First-principles data

crystal, symmetry, case, functional, remark, result
MnPdNiAu, I-4m2, "Cu substituting for Ni, 1 in 8", r²SCAN, doubtful, density of states within about 0.4 eV of the Fermi level 0.625 states/eV per atom; spin polarisation near the Fermi level -6.78 %; largest spin moment on one atom 4.185 μB
orthorhombic Bi4SO3Te2, "C222, no. 21", -, rMS-RPBEl, -, density of states within about 0.4 eV of the Fermi level 0.118 states/eV per atom
B2 IrAl, -, "Sc incorporated on the Ir sublattice, 1 in 16", r²SCAN, -, density of states within about 0.4 eV of the Fermi level 0.383 states/eV per atom
monoclinic Ca2Pd3Sb2, "C2/m, no. 12", -, HSE06, -, density of states within about 0.4 eV of the Fermi level 0.315 states/eV per atom
orthorhombic Sc5Sb4S, "Immm, no. 71", -, r²SCAN, -, density of states within about 0.4 eV of the Fermi level 0.279 states/eV per atom
hexagonal Y3MnAl3Si2, "P-62m, no. 189", -, PBEsol, not the ground state, density of states within about 0.4 eV of the Fermi level 0.515 states/eV per atom; spin polarisation near the Fermi level -43.79 %; largest spin moment on one atom 2.062 μB
LaPo, Fm-3m, -, HSEsol, -, density of states within about 0.4 eV of the Fermi level 0.650 states/eV per atom
TiVGe, P4/nmm, "As substituting for Ge, 1 in 8", r²SCAN+SOC, -, density of states within about 0.4 eV of the Fermi level 0.540 states/eV per atom
Hf3Zr9O4, R32, "F substituting for O (next to 3 Hf and 3 Zr), 1 in 8", PBEsol, -, density of states within about 0.4 eV of the Fermi level 0.609 states/eV per atom
Pt3Al, P4/mbm, "Zn substituting for Pt (site 2 of 3), 1 in 24", r²SCAN, -, density of states within about 0.4 eV of the Fermi level 0.434 states/eV per atom
hexagonal Y10In3Sn3, "P-62m, no. 189", "Bi incorporated on the Sn sublattice, 1 in 6", r²SCAN+SOC, -, density of states within about 0.4 eV of the Fermi level 0.697 states/eV per atom
rhombohedral Mo2Si5C7, "R3m, no. 160", "In incorporated on the Mo sublattice (site 2 of 2), 12.5% In", PBEsol, -, density of states within about 0.4 eV of the Fermi level 0.240 states/eV per atom